Crystal, System, Functional, Remark, Result
the reaction Ru(tmm)(CO)3* → Ru(CH2C(CH)CH2)(CO)3* + H* on Ru(10-11), tmm: trimethylenemethane, harmonic transition-state theory on optB88-vdW//rev-vdW-DF2, the same calculation in rev-vdW-DF2 missed its lab check on barriers, "log10 kf(200 °C) in s⁻¹ 8.0; log10 kf(300 °C) in s⁻¹ 8.9; log10 kf(400 °C) in s⁻¹ 9.6; lg(k_rev/s⁻¹) at 300 °C, site-normalised, unit coverages 1.0; log10 of the reactive uptake coefficient per gas-surface collision at T = 300 °C 0.0"
the reaction Mo(CH2CHCH2)Cp(CO)* → MoCp(CO)* + CH2CHCH2* on Mo(111), -, harmonic transition-state theory on r2SCAN+rVV10//rev-vdW-DF2, the same calculation in rev-vdW-DF2 missed its lab check on barriers; further bonds break past the saddle, "log10 kf(200 °C) in s⁻¹ 9.2; log10 kf(300 °C) in s⁻¹ 10.1; log10 kf(400 °C) in s⁻¹ 10.7; lg(k_rev/s⁻¹) at 300 °C, site-normalised, unit coverages 6.6"
the reaction CH2CHCCH* → CHCHCCH* + H* on Ir(211), -, harmonic transition-state theory on r2SCAN+rVV10//rev-vdW-DF2, the same calculation in rev-vdW-DF2 missed its lab check on barriers, "log10 kf(200 °C) in s⁻¹ 7.5; log10 kf(300 °C) in s⁻¹ 8.5; log10 kf(400 °C) in s⁻¹ 9.2; lg(k_rev/s⁻¹) at 300 °C, site-normalised, unit coverages 4.8; log10 of the reactive uptake coefficient per gas-surface collision at T = 300 °C 0.0"
step Zn(acac)_ad → Zn_ad + acac_ad on the Rh(111) slab, acac: acetylacetonate, harmonic transition-state theory on optB88-vdW//rev-vdW-DF2, the same calculation in rev-vdW-DF2 missed its lab check on barriers, "log10 kf(200 °C) in s⁻¹ 8.1; log10 kf(300 °C) in s⁻¹ 8.8; log10 kf(400 °C) in s⁻¹ 9.4; lg(k_rev/s⁻¹) at 300 °C, site-normalised, unit coverages 9.8"